Computed values

compound  symmetry  theory  result
Ga3As2P  I-4m2  r2SCAN  bulk modulus B0 77 GPa
CrNbN2  P3m1  MACE-MPA-0 (machine-learned potential)  GH 57.65 GPa; VRH Young's modulus 156.4 GPa; C11 271.7 GPa; C12 162.8 GPa; C13 129.8 GPa; C33 255.6 GPa